Calculated properties

Q: What does DFT (r2SCAN) give for monoclinic TaHf4C4N (space group C2/m, monoclinic)?
A: The bulk modulus B0 is 272 GPa.

Q: What does DFT (r2SCAN) give for rhombohedral Sc4KGeAs2Te2 (space group R-3m, rhombohedral)?
A: The formation energy per atom is -1.31 eV/atom.

Task: estimate the DFT (r2SCAN) result for trigonal AlPt3Fe2 (space group P-3m1, trigonal).
Answer: formation energy per atom -0.49 eV/atom

Q: What does r2SCAN+rVV10 give for rhombohedral ordered SnSe0.75S1.25 (space group R3m, rhombohedral)?
A: The formation energy per atom is -0.48 eV/atom.